compound & symmetry & case & method & remark & result \\
\hline
gas-phase reaction SnCl2(OiPr)2 → SnCl(OiPr)2 + Cl & - & - & a collision-limit estimate on CCSD(T)//PBE0-D3(BJ) & not checked against measurements & log10 of an upper bound on the high-pressure rate constant in s⁻¹ (200 °C) -21.9; log10 of an upper bound on the high-pressure rate constant in s⁻¹ (300 °C) -15.0; log10 of an upper bound on the high-pressure rate constant in s⁻¹ (400 °C) -10.1 \\
the reaction COOH* → CO* + OH* on Si-terminated C49-TiSi2(021) (axes a < c < b) & - & - & harmonic transition-state theory on RPBE//rev-vdW-DF2 & - & log10 of the forward rate constant in s⁻¹ (200 °C) 5.7; log10 of the forward rate constant in s⁻¹ (300 °C) 7.2; log10 of the forward rate constant in s⁻¹ (400 °C) 8.2; log10 of the backward rate constant in s⁻¹ (300 °C, per site at unit coverages) -0.5 \\
deprotonation of [TiF(OH)(H$_2$O)$_4$]²⁺ in water to give [TiOF(H$_2$O)$_4$]⁺ and H⁺ & - & - & r2SCAN-D4/SMD//B3LYP-D4 with 12 explicit outer waters & the same calculation in ωB97M-V/SMD missed its lab check; the method's mean absolute error on like measurements is 2.6 log units; a structure keeps a stray imaginary mode & pKa at 25 °C 0.4 \\
non-crystalline In–Ga–Zn oxide with [In]:[Ga]:[Zn] = 3:1:2 & - & O atom (bonded to 1 In, 1 Ga and 2 Zn; 2.71 Å from the defect) at an O vacancy holding one H (charge +1; as H on metal; the missing O was bonded to 3 In; nearest metals In at 2.1 Å, In at 2.2 Å, In at 2.6 Å, Zn at 3.3 Å and Zn at 3.5 Å) & HSE06 on r2SCAN geometries & such values missed their lab check; a learned potential made the glass; the sign means little, as η is near 1 & quadrupole coupling C_Q of ¹⁷O -3.89 MHz \\
tetragonal (P42/nmc) ZrO2 with Mg on 6.25% of the cation sites and compensating vacancies on 3.12% of the O sites & - & clamped to the polar phase's (111) plane at 0% biaxial strain, in its own lowest orientation, one quasi-random Zr30Mg2O62 cell & r2SCAN+rVV10 & - & mean Bader charge of Mg 1.77 e; mean Bader charge of Zr 2.69 e; mean Bader charge of O -1.36 e \\
Si$_{0.5}$Ge$_{0.5}$(100)-(2×1) with the dangling bond of every dimer atom saturated by one H & - & In atom (in CH3In; bonded to C, and to 2 Ge of the surface) of reacted InMe3 (split into CH3In (on Ge) and 2 × CH3 (on Si)), adsorption density 0.82 nm⁻² & r2SCAN on r2SCAN+rVV10 geometries & one random arrangement of the alloy; other products may be lower & Bader charge of In (ground state) 0.85 e; Bader charge of In (with the core hole, counting its charge) 0.93 e; adsorbate's gain of Bader electrons with the core hole (which overstates the charge transfer) 0.75 \\
non-crystalline In–Ga–Zn oxide with [In]:[Ga]:[Zn] = 1:1:2 & - & Zn atom (bonded to 5 O; to 4 O without the defect; 2.55 Å from the defect) at interstitial H (charge -1; as a hydroxyl; nearest metals Zn at 2.5 Å, Zn at 2.6 Å, Ga at 2.9 Å, In at 3.4 Å and Ga at 3.5 Å) & LAK on r2SCAN geometries & such values missed their lab check; a learned potential made the glass; metals trap two of the electrons, and in HSE06 such forms are almost never as stable as charge +1 & quadrupole coupling C_Q of ⁶⁷Zn -8.7 MHz \\
gas-phase reaction CH2F2 → CHF + HF & - & - & ωB97M-V//PBE0-D3(BJ) & this method missed its lab check on main-group barriers; the saddle lies below the separated products & activation enthalpy at 298 K (one step) 324.3 kJ/mol \\
(110) boundary between ferroelectric domains with polarizations 180° apart in tetragonal KNbO$_3$ & - & biaxially strained by -1% in the plane perpendicular to the polarization & LDA on r2SCAN+rVV10 geometries & not checked against measurements & wall energy 20 mJ/m² \\
reaction As(SH)$_2$(g) + e⁻ → As(SH)⁺(g) + SH(g) + 2e⁻ & - & - & r2SCAN-D4//ωB97X-D3(BJ) & not checked against measurements & thermochemical threshold energy at 0 K 10.80 eV \\
amorphous Al2O3 with 7.2 OH per nm² & - & MoO2Cl2 adsorbed on a full inhibitor layer of butylphosphonic acid (bound by BuPO3H2 + OH* → PC4H10O3* + H2O; 5.4 per nm²), less one molecule per cell,, 1.11 nm² cell, gas at 10 Pa & transition-state theory on r2SCAN+rVV10 & not checked against measurements; one patch of a glass that a learned potential made; the reference layer relaxed to a lower form; the slab has a lower form; with estimated vibrations & log10 of the equilibrium fractional coverage by the intact molecule, ignoring reactions (400 °C) -5.9 \\
zinc-blende GaAs & F-43m & P on Ga's site, net spin 0 μB at charge +2 and 1 μB at charge +1 & HSE06 & such barriers missed their lab check, and real ones can be far lower & Marcus capture barrier (electron capture at charge +2) 0.25 eV; classical capture barrier from the configuration-coordinate curves (hole capture at charge +1) 0.40 eV; Marcus capture barrier (hole capture at charge +1) 0.37 eV \\